Computed values

Task: estimate the r²SCAN+rVV10//rev-vdW-DF2 result for the dissociation step *RuH(PF2)(PF3) → *RuH(PF2) + *PF3 on the (0001) facet of Ru (remark: the same calculation in rev-vdW-DF2 missed its lab check; an earlier saddle may be higher).
Answer: intrinsic activation energy of the surface step, from the adsorbed reactant 0.40 eV

Task: estimate the RPBE//rev-vdW-DF2 result for CH3CC(ads) → CH2CC(ads) + H(ads) on the Mo(110) surface.
Answer: intrinsic activation energy of the surface step, from the adsorbed reactant 0.83 eV

Q: What does optB88-vdW//rev-vdW-DF2 give for RhCl(PF3)2* dissociation to Rh(PF3)2* + Cl* on NH/Rh(111) with 5.7 NH species/nm² (1.57 nm² cell) (remark: the same calculation in rev-vdW-DF2 missed its lab check on clean surfaces' barriers)?
A: The intrinsic activation energy of the surface step, from the adsorbed reactant is 0.41 eV, the TS energy vs. gas-phase reactant is -2.82 eV and the ΔE_TS relative to the clean surface (gas-phase reference for both) is 0.52 eV.